Crystal	Symmetry	Method	Result
CePS4	I4_1/acd	r²SCAN	closest P–S contact distance 2.04 Å; closest Ce–S contact distance 2.93 Å
ordered Zr0.125Ti0.875N	Fm-3m	r²SCAN	average Bader volume of Zr 10.3 Å^3; average Bader volume of Ti 7.9 Å^3; average Bader volume of N 11.5 Å^3
K4U3MoO12	I4/mmm	r2SCAN+U	size of the Mo NMR quadrupolar coupling CQ 1.72 MHz; frequency of the uppermost Mo NQR line 0.516 MHz
K2YbMoO4(PO4)	Ibca	r²SCAN	heat of formation -2.67 eV per atom
CaAg8Al4	I4/mmm	r²SCAN	Ca 3d contribution to N(EF) in states per eV per Ca atom 0.45; Ag 4d contribution to N(EF) in states per eV per Ag atom 0.044; Al 3p contribution to N(EF) in states per eV per Al atom 0.35
AgGeTeO6	C2/c	r²SCAN	single-crystal elastic constant C11 281 GPa; single-crystal elastic constant C12 133 GPa; single-crystal elastic constant C13 59.5 GPa; single-crystal elastic constant C22 265 GPa; single-crystal elastic constant C23 50.1 GPa; single-crystal elastic constant C33 127 GPa
HfTi2Ni4As4	Pm	r²SCAN	principal component of the electric field gradient at the hafnium site -13.3 ×10²¹ V/m²; EFG asymmetry parameter η at the Hf site 0.89; size of the Hf NMR quadrupolar coupling CQ 1086 MHz; frequency of the uppermost Hf NQR line 213 MHz
C24H10Cr2F4O10P2	P-1	r2SCAN+rVV10 shifted to the HSE06 gap	direct optical absorption onset E_onset at 1 μm⁻¹ 4.10 eV; calculated absorption onset energy minus bandgap 0.01 eV; direct optical absorption onset E_onset at 10 μm⁻¹ 4.12 eV; absorption coefficient at 589 nm from direct transitions 0.00 per μm; ideal solar conversion efficiency of a 0.5 micron thick PV cell without phonon-assisted absorption 0.0 %